Simulation summary

We ran DD-PBE0 on HSE06 geometries on Os_{Ge} in tetragonal germanium(IV) oxide (charge 0, S = 1, approximately D2h symmetry) and found that its net unpaired spin on all germanium atoms combined is 0.01 electrons, its net unpaired spin on all oxygen atoms combined is 0.54 electrons and its net unpaired spin on all osmium atoms combined is 1.45 electrons.
When Mn_{i} in zinc-blende SiGe (quasi-Td defect in the ordered alloy, charge q = +2, spin state S = 5/2) is calculated with DD-PBE0 on HSE06 geometries, the net unpaired spin on all germanium atoms combined is 0.59 electrons, the net unpaired spin on all manganese atoms combined is 3.89 electrons and the net unpaired spin on all silicon atoms combined is 0.52 electrons.
We ran r²SCAN on HSE06 geometries on Pt_{Ge} in diamond-cubic germanium (spin-1/2 defect with charge +1, symmetry close to C3v, in the experimental host lattice) (remark: sensitive to the k-mesh) and found that its net unpaired spin on all germanium atoms combined is 0.77 electrons and its net unpaired spin on all platinum atoms combined is 0.23 electrons.
When Ge on Zr's site next to Ge on Zr's site in monoclinic ZrO2 (P21/c) (charge +1, spin 1/2, about Ci symmetry) is calculated with HSE06, the net unpaired spin on all germanium atoms combined is -0.02 electrons, the net unpaired spin on all oxygen atoms combined is 1.03 electrons and the net unpaired spin on all zirconium atoms combined is -0.01 electrons.